Y6Si2SbTe3 [P-1, #2], substitutional Ga on the Si site (GaSi), 1 in 6 by r²SCAN -> energy of substitution 0.77 eV
brannerite UTi2O6, (110)-oriented surface, 10.3 Å film by GGA-PBEsol -> surface energy 0.84 J/m²
Ni2AuSn4 [R-3m], (10-11) surface, 7.2 Å film by GGA-PBEsol -> surface energy 0.88 J/m²
indium gallium telluride (InGaTe2) [P-3m1, #164] by rVV10 -> E_f -0.29 eV atom⁻¹
lead tin sulfide (Pb3SnS4) [Pmm2, #25], neutral native Sn interstitial (Sn_i), 32-atom cell, from the pure elements by GGA-PBEsol -> E_f 2.39 eV
Ru-Pt-Al compound RuPt2Al4 [R-3m, #166], (10-11)-oriented surface, 10.8 Å film by GGA-PBEsol -> surface energy 1.98 J/m²
Ti4GaC2S [P-6m2], (11-20) surface, 7.8 Å film by HSE (remark: doubtful: it includes the strain energy of another functional's geometry) -> surface energy 2.48 J/m²
Ir-Co compound Ir3Co [R-3m, #166], (11-20)-oriented surface, 6.7 Å film by GGA-PBEsol -> WF 4.73 eV
In4PAsSb2 [P3m1, #156] by r²SCAN -> theoretical E_gap 0.00 eV
MgSnP2O8 [C2/m, #12], substitutional Si on the P site (SiP), 1 in 6 by r²SCAN -> total spin magnetic moment of the cell 1 μ_B, maximum spin magnetic moment on a single atom 0.609 μ_B
Mg-Zr-Fe-Rh compound Mg2ZrFeRh4 [P4/mmm, #123], substitutional Cu on the Mg site (CuMg) (site 1 of 2), 1 in 8 by r²SCAN -> D(E) averaged from about 0.4 eV below to about 0.4 eV above E_F 0.358 states/eV per atom, spin polarization around the Fermi energy -9.21 %, total spin magnetic moment of the cell 17.32 μ_B, maximum spin magnetic moment on a single atom 3.494 μ_B
cesium magnesium iodide (Cs2MgI4) [I4/mmm, #139], (100)-oriented surface, 14.5 Å film by HSE03 (remark: doubtful: it includes the strain energy of another functional's geometry) -> surface energy 0.10 J/m²
HgZn3SSe3 [P1], neutral S-on-Se antisite (next to 1 Hg and 3 Zn), 32-atom cell, from the pure elements by r2SCAN+SOC (remark: doubtful: it includes the strain energy of another functional's geometry) -> E_f -0.10 eV
CdPb3SSeTe2 [Fmmm, #69] by PET-OMAD-S (machine-learned potential) -> Voigt–Reuss–Hill shear modulus 19.68 GPa, Young's modulus (Voigt–Reuss–Hill average) 50.22 GPa, highest Γ-point phonon frequency of the simulation cell 231.1 cm-1, Poisson's ratio (Voigt–Reuss–Hill average) 0.276, aggregate compressional wave velocity V_P 2.895 km s⁻¹, transverse sound velocity v_t of the polycrystalline aggregate 1.611 km s⁻¹
V-Mo compound V3Mo [Cmcm, #63], (001)-oriented surface, 4.3 Å film by r2SCAN+D3(BJ) -> WF 4.71 eV
ZrSeTe [P21/m], sheet, 1 layer by rVV10 -> cleavage energy 0.38 J/m²
Ba-Ca-Mg compound Ba2CaMg3 [P4/mmm, #123], substitutional Hf on the Ca site (HfCa), 1 in 4 by HSE -> energy of substitution 1.50 eV
barium palladium tin antimonide (BaPd2SnSb) [P21/m, #11], (010)-oriented surface, 7.0 Å film by WC -> WF 3.26 eV
AlIn [Pmma] by vdW-DF3-opt1 -> D(E) averaged from about 0.4 eV below to about 0.4 eV above E_F 0.445 states/eV per atom
B4P2AsSb [R3m, #160] by mBEEF -> theoretical maximum bandgap in the neighbourhood of the Fermi energy 0.663 eV, theoretical highest occupied to lowest unoccupied eigenvalue gap 0.663 eV
Ca4Au3Sb [I4/mmm] by BEEF-vdW (remark: doubtful) -> D(E) averaged from about 0.4 eV below to about 0.4 eV above E_F 0.465 states/eV per atom
Ge5Si7 [P2, #3], neutral Si monovacancy (VSi) (site 2 of 5), 48-atom cell, Ge-rich by GGA-PBEsol -> E_f 2.99 eV
lead titanium oxide (PbTiO3) [P21/m, #11], neutral O monovacancy (VO) (2-fold site), 30-atom cell by r2SCAN+rVV10 -> theoretical maximum bandgap in the neighbourhood of the Fermi energy 1.532 eV, theoretical highest occupied to lowest unoccupied eigenvalue gap 1.359 eV
SnGeTe2, S substituting for Te (5-fold site) in a sheet, 1 in 18 by HSE -> theoretical maximum bandgap in the neighbourhood of the Fermi energy 1.324 eV, theoretical highest occupied to lowest unoccupied eigenvalue gap 1.324 eV